At the HSE06 level, rhombohedral Ag5NiSn2 [R3m, No. 160] shows a computed energy gap of 0.00 eV.

At the r2SCAN level, M-type LuTaO4 [C2/c] (-0.5% biaxial strain in the (001) plane) shows a computed energy gap of 4.51 eV.